Calculated properties

According to GW (G0W0@PBEsol), InGaTeS [Cm] (Cm order with 50% unlike pairs) has a calculated energy band gap of 0.81 eV.
According to DFT (r2SCAN), tetragonal Li2MnSnSe4 [I-4] (-1.5% biaxial strain in the (110) plane) has an average volume per atom of 25.1 Å3/atom.
According to DFT (PBEsol), tetragonal MgTiRh4Zn2 [P4/mmm] (P4/mmm order with 33% unlike pairs) has an average volume per atom of 13.7 Å3/atom.
According to WC, C49-TiSi2 has an electronic density of states near the Fermi level (within about 0.2 eV) of 0.266 states/eV per atom.